Simulation summary

DFT-HSE06 gives a vacancy of N in β-Si3N4 in P63/m (charge -2, spin 1/2, on the N site with 3 Si at a mean 1.74 Å, about Cs symmetry, nucleus: N with 3 Si at 1.71 to 1.82 Å, 3.79 Å from the atom with the most spin, mean of 2 alike) an isotropic hyperfine parameter A<sub>iso</sub> of ¹⁴N of 37.8 MHz, a ¹⁴N dipolar HFCC A<sub>dip</sub> (A∥ = A<sub>iso</sub> + 2A_dip) of 1.63 MHz, a quadrupolar coupling constant C<sub>Q</sub> for nitrogen-14 of -2.21 MHz, a η of 0.12, a Voronoi spin population of the atom of 0.053 electrons and a local s-channel spin population (PAW-sphere projection) of 0.012 electrons.